First-principles data

Calculations on MgZnS2 (No. 115) (at 300 K) with r²SCAN yield a lattice thermal conductivity of 18 W/(m·K), a lattice thermal conductivity κl in the absence of isotopic disorder of 19 W/(m·K), a phonon thermal conductivity for a grain size of 100 nm of 8.7 W/(m·K), a phonon thermal diffusivity Dph of 10 mm²/s, a volumetric heat capacity at constant volume of 1.75 MJ/(m³ K) and a Cv-weighted anharmonic phonon linewidth as % of frequency of 0.96.

Calculations on CdSnSbAs (No. 24) (at 600 K) with r2SCAN+rVV10 yield a lattice thermal conductivity of 2.0 W/(m·K), a lattice thermal conductivity κl in the absence of isotopic disorder of 2.0 W/(m·K), a phonon thermal conductivity for a grain size of 100 nm of 1.2 W/(m·K), a phonon thermal diffusivity Dph of 1.5 mm²/s, a volumetric heat capacity at constant volume of 1.32 MJ/(m³ K) and a Cv-weighted anharmonic phonon linewidth as % of frequency of 4.2.

With r2SCAN+rVV10, we obtain for Ba3Sn2S7 (No. 14) (at 300 K) a lattice thermal conductivity (κl) along [100] of 0.49 W/(m·K), a b-direction phonon thermal conductivity kph of 0.47 W/(m·K) and a lattice thermal conductivity κl in the c direction of 0.52 W/(m·K).

With r²SCAN, we obtain for V2Fe3Ge2 (No. 160) (at 300 K) a lattice thermal conductivity (κl) along [100] of 19 W/(m·K), a b-direction phonon thermal conductivity kph of 19 W/(m·K) and a lattice thermal conductivity κl in the c direction of 17 W/(m·K).